## LiSbS (P2₁/m), (100) face, 8.8 Å thick layer
HSEsol results
electron affinity χ: 3.92 eV

## ordered Hf₀.₅Zr₀.₅O₂ (Pc), (010) face, 5.0 Å thick layer
DFT-PBEsol results
electron affinity χ: 3.84 eV

## ordered Cd₀.₈Hg₀.₂O (C2/m), (100) face, 4.8 Å thick layer
optPBE-vdW results
electron affinity χ: 4.71 eV

## Ca₂TeCl₂ (P-3m1), (11-20) face, 9.0 Å thick layer
DFT (LDA) results
electron affinity χ: 2.37 eV